Simulation summary

| Crystal | Space group | System | Functional | Remark | Result |
|---|---|---|---|---|---|
| HfZrO4 | Pc | C on O's site next to interstitial H, on the O site with 1 Hf + 2 Zr neighbours at a mean 2.11 Å, net spin 0 μB at charge +1 and 1 μB at charge 0 | HSE06 + one-dimensional multiphonon theory | a lower electronic state was found; one charge is never the lowest (negative U); the carrier changes its orbital on the way; one vibration describes it poorly; the host also self-traps holes; such values missed their lab check badly, and real capture can be far faster | direct multiphonon capture cross-section at 300 K (hole capture at charge 0) 4.1e-18 cm²; direct multiphonon capture cross-section at 150 K (hole capture at charge 0) 2.7e-18 cm²; direct multiphonon capture cross-section at 450 K (hole capture at charge 0) 7.4e-18 cm²; direct multiphonon capture coefficient at 300 K (hole capture at charge 0) 3e-11 cm³/s; activation energy of the capture cross-section near 300 K (hole capture at charge 0) 0.03 eV |
| antiferrodistortive strontium titanium oxide | - | silver on the titanium site ($\mathrm{Ag_{Ti}}$), net spin 1 μB at charge -2 and 0 μB at charge -3 | DD-r2SCAN + one-dimensional multiphonon theory with HSE06 coupling | depends on the cell's size; may include a distortion of the host itself; from an extrapolated curve; other routes probably dominate; such values missed their lab check badly, and real capture can be far faster | direct multiphonon capture cross-section at 300 K (hole capture at charge -3) 2.9e-20 cm² |
| monoclinic zirconium oxide | #14 | yttrium on the zirconium site ($\mathrm{Y_{Zr}}$), net spin 2 μB at charge +1 and 1 μB at charge 0, in a metastable form at charge +1 | HISS + one-dimensional multiphonon theory with HSE06 coupling | the same atoms are lower as another defect; the host also self-traps holes; from an extrapolated curve; near or past the s-wave limit, so it only shows fast capture; such values missed their lab check badly, and real capture can be far faster | direct multiphonon capture cross-section at 300 K (hole capture at charge 0) 2.5e-14 cm² |
| 4H-carborundum | #186 | arsenic-hydrogen pair ($\mathrm{As_{Si}}$–$\mathrm{H_{i}}$), on the hexagonal site of Si, net spin 0 μB at charge +2 and 1 μB at charge +1, in a metastable form at charge +1 | HSE06 + one-dimensional multiphonon theory | one charge is never the lowest (negative U); the pair isn't bound at some charges; one vibration describes it poorly; from an extrapolated curve; near or past the s-wave limit, so it only shows fast capture; such values missed their lab check badly, and real capture can be far faster | direct multiphonon capture cross-section at 300 K (electron capture at charge +2) 9.7e-14 cm²; direct multiphonon capture cross-section at 150 K (electron capture at charge +2) 1.9e-13 cm²; direct multiphonon capture cross-section at 450 K (electron capture at charge +2) 6.4e-14 cm²; direct multiphonon capture coefficient at 300 K (electron capture at charge +2) 1.9e-06 cm³/s; activation energy of the capture cross-section near 300 K (electron capture at charge +2) -0.03 eV |
| hexagonal lanthanum(III) oxide | #164 | cobalt on the lanthanum site ($\mathrm{Co_{La}}$), net spin 5 μB at charge +1 and 4 μB at charge 0 | HISS + one-dimensional multiphonon theory with HSE06 coupling | the host also self-traps holes; such values missed their lab check badly, and real capture can be far faster | direct multiphonon capture cross-section at 300 K (hole capture at charge 0) 4.4e-15 cm² |
| alpha-Al2O3 | R-3c | Pt on Al's site, net spin 2 μB at charge -1 and 1 μB at charge -2 | r2SCAN + one-dimensional multiphonon theory with HSE06 coupling | one charge is never the lowest (negative U); other routes probably dominate; such values missed their lab check badly, and real capture can be far faster | direct multiphonon capture cross-section at 300 K (electron capture at charge -1) 1.2e-17 cm² |
| β-gallia | #12 | aluminum-vacancy pair ($\mathrm{Al_{Ga}}$–$\mathrm{v_{O}}$), on the Ga site with 6 O neighbours at a mean 2.00 Å and the O site with 3 Ga neighbours at a mean 1.87 Å, net spin 1 μB at charge +1 and 0 μB at charge 0, in a metastable form at charge +1 | DD-r2SCAN + one-dimensional multiphonon theory with HSE06 coupling | one charge is never the lowest (negative U); the pair isn't bound at some charges; from an extrapolated curve; such values missed their lab check badly, and real capture can be far faster | direct multiphonon capture cross-section at 300 K (electron capture at charge +1) 1.1e-15 cm² |
| monoclinic HfO2 | P21/c | La on Hf's site next to interstitial Cu, net spin 1 μB at charge +1 and 0 μB at charge 0 | r2SCAN + one-dimensional multiphonon theory with HSE06 coupling | one vibration describes it poorly; the host also self-traps holes; from an extrapolated curve; depends on where the coupling is taken; such values missed their lab check badly, and real capture can be far faster | direct multiphonon capture cross-section at 300 K (hole capture at charge 0) 4.3e-16 cm² |
| wurtzite GaN | P63mc | Li on Ga's site next to S on N's site, net spin 2 μB at charge +1 and 1 μB at charge 0 | HISS + one-dimensional multiphonon theory with HSE06 coupling | such values missed their lab check badly, and real capture can be far faster | direct multiphonon capture cross-section at 300 K (hole capture at charge 0) 2.4e-14 cm² |
| alpha-quartz silicon dioxide | #154 | sulfur-tin pair ($\mathrm{S_{O}}$–$\mathrm{Sn_{Si}}$), net spin 1 μB at charge +1 and 0 μB at charge 0 | DD-r2SCAN + one-dimensional multiphonon theory with HSE06 coupling | depends on where the coupling is taken; such values missed their lab check badly, and real capture can be far faster | direct multiphonon capture cross-section at 300 K (hole capture at charge 0) 3.9e-21 cm² |
| c-elemental silicon | - | gold-sulfur pair ($\mathrm{Au_{Si}}$–$\mathrm{S_{Si}}$), net spin 2 μB at charge +1 and 1 μB at charge 0 | r2SCAN + one-dimensional multiphonon theory with HSE06 coupling | the spin is unsure; the carrier changes its orbital on the way; from an extrapolated curve; other routes probably dominate; such values missed their lab check badly, and real capture can be far faster | direct multiphonon capture cross-section at 300 K (hole capture at charge 0) 2.2e-15 cm² |